Computed values

Calculations on CH₃ adsorbed on the Ru(0001) surface precovered with 2.9 × 10^14 PF₃/cm² (1.02 nm² cell) with rev-vdW-DF2 (remark: this method missed its lab check on clean surfaces) yield an E_ad (negative = bound) of -2.50 eV and a change in adsorbate binding energy from the clean surface (positive = weakened, negative = strengthened) of -0.01 eV.

With r²SCAN+rVV10//rev-vdW-DF2, we obtain for Si₂H₆ on Mo(110) with 3.6 preadsorbed Br atoms per nm² (1.12 nm² cell) (remark: the same calculation in rev-vdW-DF2 missed its lab check on clean surfaces; an adsorbate has partly split; it may split as it lands) an E_ad (negative = bound) of -4.35 eV.

Calculations on CH₃C(CH₂)CH₃_ad on the Si-terminated (112) facet of tetragonal WSi₂ in the presence of 14.5 preadsorbed silicon atoms per nm² (1.24 nm² cell) with optB88-vdW//rev-vdW-DF2 (remark: the same calculation in rev-vdW-DF2 missed its lab check on clean surfaces; the surface itself rearranges; an adsorbed state may be short-lived; the search may have missed a lower arrangement of the layer) yield an E_ad (negative = bound) of -2.26 eV and a change in adsorbate binding energy from the clean surface (positive = weakened, negative = strengthened) of -1.01 eV.